First-principles data

- amorphous In-Ga-Zn oxide (In:Ga:Zn = 1:4:1), O atom (bonded to 2 Ga and 1 Zn; 3.99 Å from the defect) at an O vacancy holding one H (charge -1; as H on metal; the missing O was bonded to 1 In and 2 Ga; nearest metals Ga at 1.8 Å, Ga at 2.0 Å, In at 2.5 Å, Zn at 3.3 Å and Ga at 3.4 Å): LAK on r2SCAN geometries (remark: such values missed their lab check; a learned potential made the glass; it may ionize in a larger cell; metals trap two of the electrons, and in HSE06 such forms are almost never as stable as charge +1) ¹⁷O quadrupolar coupling constant C_Q 5.44 MHz
- amorphous In-Zn oxide (In:Zn = 5:1), O atom (bonded to 3 In and 1 Zn; 3.97 Å from the defect) at an O vacancy holding one H (charge +1; as H on metal; the missing O was bonded to 4 In; nearest metals In at 2.0 Å, In at 2.3 Å, In at 2.5 Å, In at 2.9 Å and Zn at 3.4 Å): r²SCAN (remark: such values missed their lab check; a learned potential made the glass) ¹⁷O quadrupolar coupling constant C_Q 1.77 MHz, quadrupole asymmetry parameter η 0.78
- amorphous In-Ga-Zn-O (In:Ga:Zn = 3:1:1), O atom (bonded to 2 In and 1 Zn at 1.93 to 2.09 Å), defect-free, quenched sample 8: r²SCAN (remark: such values missed their lab check; a learned potential made the glass) ¹⁷O quadrupolar coupling constant C_Q 3.90 MHz, quadrupole asymmetry parameter η 0.21
- non-crystalline In-Zn oxide of metal composition In:Zn = 1:2, O atom (bonded to 2 In and 2 Zn; 2.85 Å from the defect) at an O vacancy holding one H (charge +1; as H on metal; the missing O was bonded to 5 Zn; nearest metals Zn at 1.9 Å, Zn at 2.0 Å, Zn at 2.1 Å, Zn at 2.4 Å and Zn at 2.5 Å): HSE06 on r2SCAN geometries (remark: such values missed their lab check; a learned potential made the glass) ¹⁷O quadrupolar coupling constant C_Q -1.75 MHz
- non-crystalline In-Ga oxide of metal composition In:Ga = 3:1, O atom (bonded to 3 In; 3.26 Å from the defect) at interstitial H (charge -1; as a hydroxyl; nearest metals Ga at 2.4 Å, In at 2.6 Å, In at 2.7 Å, In at 2.8 Å and In at 2.9 Å): LAK on r2SCAN geometries (remark: such values missed their lab check; a learned potential made the glass; metals trap two of the electrons, and in HSE06 such forms are almost never as stable as charge +1; includes a lasting rearrangement of the glass; the sign means little, as η is near 1) ¹⁷O quadrupolar coupling constant C_Q 4.46 MHz
- non-crystalline In-Ga oxide of metal composition In:Ga = 1:5, O atom (bonded to 3 Ga; 2.55 Å from the defect) at an O vacancy holding one H (charge +1; as H on metal; the missing O was bonded to 3 Ga; nearest metals Ga at 2.0 Å, Ga at 2.1 Å, Ga at 2.2 Å, In at 3.5 Å and In at 3.7 Å): HSE06 on r2SCAN geometries (remark: such values missed their lab check; a learned potential made the glass) ¹⁷O quadrupolar coupling constant C_Q 4.85 MHz
- amorphous In-Ga-Zn-O (In:Ga:Zn = 3:2:1), O atom (bonded to 3 In; 3.70 Å from the defect) at an O vacancy (charge 0; the missing O was bonded to 1 In, 2 Ga and 1 Zn; nearest metals Ga at 1.8 Å, In at 1.8 Å, Zn at 2.5 Å, Ga at 2.5 Å and Ga at 3.5 Å): HSE06 on r2SCAN geometries (remark: such values missed their lab check; a learned potential made the glass) ¹⁷O quadrupolar coupling constant C_Q -4.81 MHz
- non-crystalline Ga-Zn oxide of metal composition Ga:Zn = 5:1, O atom (bonded to 2 Ga and 1 Zn; 3.84 Å from the defect) at an O vacancy holding two H (charge +2; as one H on metal and a hydroxyl; the missing O was bonded to 3 Ga; nearest metals Ga at 1.8 Å, Ga at 2.0 Å, Ga at 2.2 Å, Ga at 3.1 Å and Zn at 3.6 Å): LAK on r2SCAN geometries (remark: such values missed their lab check; a learned potential made the glass) ¹⁷O quadrupolar coupling constant C_Q 4.93 MHz
- amorphous InGaZnO$_4$, O atom (bonded to 1 In, 1 Ga and 2 Zn; 3.10 Å from the defect) at an O vacancy holding one H (charge -1; as H on metal; the missing O was bonded to 2 In, 1 Ga and 1 Zn; nearest metals In at 1.8 Å, Zn at 1.9 Å, Ga at 2.3 Å, In at 2.6 Å and Zn at 3.0 Å): r²SCAN (remark: such values missed their lab check; a learned potential made the glass; it may ionize in a larger cell; metals trap two of the electrons, and in HSE06 such forms are almost never as stable as charge +1; the sign means little, as η is near 1) ¹⁷O quadrupolar coupling constant C_Q -2.16 MHz, quadrupole asymmetry parameter η 0.99
- amorphous In-Ga-Zn-O (In:Ga:Zn = 1:3:2), O atom (bonded to 1 In, 1 Ga and 2 Zn; 3.18 Å from the defect) at an O vacancy (charge +2; the missing O was bonded to 1 In and 2 Ga; nearest metals Ga at 2.4 Å, In at 2.5 Å, Ga at 2.5 Å, Zn at 2.9 Å and Zn at 3.3 Å): HSE06 on r2SCAN geometries (remark: such values missed their lab check; a learned potential made the glass) ¹⁷O quadrupolar coupling constant C_Q 2.33 MHz
- non-crystalline Ga-Zn oxide of metal composition Ga:Zn = 1:2, O atom (bonded to 2 Ga and 1 Zn; 2.77 Å from the defect) at an O vacancy (charge 0; the missing O was bonded to 1 Ga and 3 Zn; nearest metals Zn at 1.4 Å, Ga at 1.7 Å, Zn at 2.5 Å, Zn at 2.7 Å and Zn at 2.8 Å): r²SCAN (remark: such values missed their lab check; a learned potential made the glass) ¹⁷O quadrupolar coupling constant C_Q 4.03 MHz, quadrupole asymmetry parameter η 0.64
- non-crystalline In-Ga oxide of metal composition In:Ga = 2:1, O atom (bonded to 3 In and 1 Ga at 1.90 to 2.26 Å), defect-free, quenched sample 4: r²SCAN (remark: such values missed their lab check; a learned potential made the glass) ¹⁷O quadrupolar coupling constant C_Q -3.22 MHz, quadrupole asymmetry parameter η 0.60